{"compound": "L12 ThRh3", "system": "neutral thorium antisite on the rhodium site (ThRh), Th-rich case, periodic cell with 32 atoms", "method": "LDA+SOC", "remark": "doubtful: it includes the strain energy of another functional's geometry", "formation energy [eV]": -1.05}
{"compound": "rhombohedral Au2In3Sn", "space_group": "R3m", "system": "neutral vacant gold site (VAu) (next to 7 In and 1 Sn), pure-element reservoirs, 24-atom supercell", "method": "PBE+D3", "remark": "doubtful: it includes the strain energy of another functional's geometry", "formation energy [eV]": 0.82}
{"compound": "trigonal WVS2Se2", "space_group": "P3m1", "system": "neutral vacant tungsten site (Va_W), pure-element reservoirs, 24-atom supercell", "method": "DFT-PBE", "remark": "doubtful: it includes the strain energy of another functional's geometry", "formation energy [eV]": 5.01}
{"compound": "tetragonal NaMgAs", "space_group": "P4/nmm", "system": "neutral interstitial arsenic (As_i), pure-element reservoirs, 48-atom supercell", "method": "r²SCAN+D3(BJ)", "remark": "doubtful: it includes the strain energy of another functional's geometry", "formation energy [eV]": 1.83}
{"compound": "trigonal ordered Sn0.5Si1.5GeC", "space_group": "P3m1", "system": "neutral silicon antisite on the germanium site (SiGe) (3-fold site), pure-element reservoirs, 32-atom supercell", "method": "PET-OMAD-S (machine-learned potential)", "formation energy [eV]": -0.10}
{"compound": "In2Ga4P3Sb3", "space_group": "Pmm2", "system": "neutral Ga-on-Sb antisite (site 2 of 2), 24-atom cell, from the pure elements", "method": "DFT-r2SCAN", "formation energy [eV]": 0.99}
{"compound": "orthorhombic WMo2ReS8", "space_group": "Pmm2", "system": "neutral vacant sulfur site (VS) (next to 1 Mo and 2 W), pure-element reservoirs, 24-atom supercell", "method": "PET-MAD-S 1.6 (machine-learned potential)", "remark": "doubtful: it includes the strain energy of another functional's geometry", "formation energy [eV]": 3.20}
{"compound": "triclinic ordered Ga0.5Al0.5As", "space_group": "P1", "system": "neutral vacant arsenic site (VAs) (site 4 of 4), pure-element reservoirs, 32-atom supercell", "method": "DFT (LDA)", "remark": "doubtful: it includes the strain energy of another functional's geometry", "formation energy [eV]": 3.94}